When the N(O)-Hᵢ complex in quartz (SiO₂) (P3₂21) (charge 0, atom: N with 1 H at 1.02 Å and 2 Si at 1.69 to 1.70 Å, part of the defect) is calculated with HSE06 ΔSCF on r2SCAN geometries (remark: such values missed their lab check), the core-level N 1s binding-energy shift (relative to N on O's site at charge -1) is 3.73 eV.